Simulation summary

Task: estimate the r2SCAN+rVV10 result for Y6AlGaN2 (Fm-3m).
Answer: density of states within about 0.4 eV of the Fermi energy 0.372 states/eV per atom

Q: What does r2SCAN give for BaMg2Ge2 (Fmmm)?
A: The density of states within about 0.4 eV of the Fermi energy is 0.263 states/eV per atom.

Task: estimate the optB88-vdW result for LuSc5N6 (P-3m1).
Answer: density of states within about 0.4 eV of the Fermi energy 0.037 states/eV per atom

Q: What does PBEsol give for Ti2NbNi (Cmmm) (remark: doubtful: it relaxed to a cell whose proportions differ from the given one's by over 8%)?
A: The density of states within about 0.4 eV of the Fermi energy is 1.117 states/eV per atom.

Q: What does HSE06 give for ordered Sr0.5Ca1.5N2H (P1)?
A: The density of states within about 0.4 eV of the Fermi energy is 0.182 states/eV per atom and the enthalpy of mixing ΔH_mix from the C2/c end members Sr2N2H and Ca2N2H is 5.784 meV atom⁻¹.

Q: What does r2SCAN+SOC give for ZrSc7Sb4 (I-42m)?
A: The density of states within about 0.4 eV of the Fermi energy is 0.781 states/eV per atom.

Q: What does v2-sregTM give for IrRhPt10 (C2/m)?
A: The density of states within about 0.4 eV of the Fermi energy is 1.491 states/eV per atom.

Task: estimate the HSE06 result for Mg2Sc3TiC2Sn2 (Fmmm).
Answer: density of states within about 0.4 eV of the Fermi energy 0.262 states/eV per atom, maximum phonon frequency at Γ (simulation cell) 600.4 cm^-1 and enthalpy of mixing ΔH_mix from the P4/mmm end members MgSc2CSn and MgTi2CSn 18.53 meV atom⁻¹

Q: What does r2SCAN give for BaSr2ZrAl2O9 (P-3m1) (+1% biaxial strain in the (0001) plane)?
A: The density of states within about 0.4 eV of the Fermi energy is 0.621 states/eV per atom, the energy difference ΔE with respect to the unstrained lattice is 2.401 meV atom⁻¹ and the mean in-plane stress σ_∥ (positive = tensile) is 3.041 GPa.

Q: What does HSE06 give for TaV4 (I4/m)?
A: The density of states within about 0.4 eV of the Fermi energy is 1.137 states/eV per atom and the maximum phonon frequency at Γ (simulation cell) is 252.8 cm^-1.

Task: estimate the optB88-vdW result for Hf3Rh6Zn2Ga (Immm) (at 15 GPa).
Answer: density of states within about 0.4 eV of the Fermi energy 0.438 states/eV per atom

Task: estimate the rVV10 result for ordered PdSe0.5S1.5 (P-3m1).
Answer: density of states within about 0.4 eV of the Fermi energy 0.375 states/eV per atom, G_H 29.09 GPa, VRH Young's modulus 75.25 GPa, C11 149.2 GPa, C12 54.47 GPa and C13 38.88 GPa

Task: estimate the r2SCAN+D3(BJ) result for Ga5AlP3Sb3 (P3m1) (cell parameters taken from Ga5AlP3As3).
Answer: density of states within about 0.4 eV of the Fermi energy 0.057 states/eV per atom

Task: estimate the PBEsol result for Sr4Ag3AuBi4 (Cm).
Answer: density of states within about 0.4 eV of the Fermi energy 0.088 states/eV per atom and enthalpy of mixing ΔH_mix from the P63mc end members SrAuBi and SrAgBi 0.338 meV atom⁻¹

Q: What does PBEsol give for Zr3Se2 (I4/mmm)?
A: The density of states within about 0.4 eV of the Fermi energy is 0.587 states/eV per atom.

Q: What does MS0 give for TiRhAg2Al8 (P422) (cell parameters taken from TiRhCu2Al8)?
A: The density of states within about 0.4 eV of the Fermi energy is 0.446 states/eV per atom.

Task: estimate the HSE06 result for Co3NiSi8 (Pm-3m) ((110)-plane biaxial strain: +1.5%).
Answer: density of states within about 0.4 eV of the Fermi energy 0.249 states/eV per atom, energy difference ΔE with respect to the unstrained lattice 4.164 meV atom⁻¹ and mean in-plane stress σ_∥ (positive = tensile) 3.779 GPa

Task: estimate the r2SCAN result for LuCoC (P42/mmc).
Answer: density of states within about 0.4 eV of the Fermi energy 0.455 states/eV per atom, spin polarisation near the Fermi level -19.57 %, maximum phonon frequency at Γ (simulation cell) 881.7 cm^-1 and maximum local spin moment 1.169 μ_B

Q: What does r2SCAN give for Ge3La2S6 (R3m)?
A: The density of states within about 0.4 eV of the Fermi energy is 0.258 states/eV per atom.

Task: estimate the HSEsol result for YNi4Sn (Cmmm).
Answer: density of states within about 0.4 eV of the Fermi energy 0.496 states/eV per atom

Q: What does optB88-vdW give for CuPbSeTe (Amm2)?
A: The density of states within about 0.4 eV of the Fermi energy is 0.479 states/eV per atom.

Task: estimate the PBEsol result for Y6NiPdAg4 (C2/m).
Answer: density of states within about 0.4 eV of the Fermi energy 0.724 states/eV per atom, G_H 31.88 GPa, VRH Young's modulus 84.71 GPa, maximum phonon frequency at Γ (simulation cell) 173.5 cm^-1, enthalpy of mixing ΔH_mix from the P-3m1 end members Y3PdAg2 and Y3NiAg2 -1.003 meV atom⁻¹ and Poisson's ratio (Hill) 0.329

Task: estimate the r2SCAN result for Bi2Sn3As6 (R3m).
Answer: density of states within about 0.4 eV of the Fermi energy 0.253 states/eV per atom

Task: estimate the PBEsol result for LaInO (P4/nmm).
Answer: density of states within about 0.4 eV of the Fermi energy 0.426 states/eV per atom

Task: estimate the r2SCAN result for ordered AgSe0.75S0.25 (Pm).
Answer: density of states within about 0.4 eV of the Fermi energy 0.365 states/eV per atom and maximum phonon frequency at Γ (simulation cell) 261.2 cm^-1

Task: estimate the HSE06 result for RhCdIn (Imma).
Answer: density of states within about 0.4 eV of the Fermi energy 0.270 states/eV per atom, G_H 48.23 GPa, VRH Young's modulus 125.1 GPa, maximum phonon frequency at Γ (simulation cell) 231.1 cm^-1, enthalpy of mixing ΔH_mix from the I4/mcm end members RhIn2 and RhCd2 -57.91 meV atom⁻¹ and Poisson's ratio (Hill) 0.297

Q: What does PBEsol give for Ag4InSn3Sb4 (Pm) (remark: doubtful: the k-mesh, or the interpolation on it, may be too coarse)?
A: The density of states within about 0.4 eV of the Fermi energy is 0.417 states/eV per atom and the maximum phonon frequency at Γ (simulation cell) is 159.4 cm^-1.

Q: What does rVV10 give for ZrMoSe4 (Pmmn)?
A: The density of states within about 0.4 eV of the Fermi energy is 0.638 states/eV per atom, the G_H is 17.60 GPa, the VRH Young's modulus is 46.61 GPa and the Poisson's ratio (Hill) is 0.324.

Task: estimate the BEEF-vdW result for Hf2Ti3NbN6 (P-3m1).
Answer: density of states within about 0.4 eV of the Fermi energy 0.436 states/eV per atom

Q: What does SOGGA give for ordered Sn0.75Ge0.25 (P-4m2)?
A: The density of states within about 0.4 eV of the Fermi energy is 0.102 states/eV per atom and the mixing enthalpy (reference states: Ge and Sn, both in space group Fd-3m) is 35.98 meV atom⁻¹.

Task: estimate the r2SCAN+SOC result for ordered TiSi0.25Ge0.75 (Cm).
Answer: density of states within about 0.4 eV of the Fermi energy 0.486 states/eV per atom

Q: What does v2-sregTM give for L10 MnPd (P4/mmm) (uniaxial ε_[001] = +3%, ε_⊥ = 0)?
A: The density of states within about 0.4 eV of the Fermi energy is 0.419 states/eV per atom and the maximum local spin moment is 3.949 μ_B.
In experiments on unstrained MnPd (CuAuI type, P4/mmm), the ordered moment is 4.4 μB (for Mn, 298 K, neutron diffraction).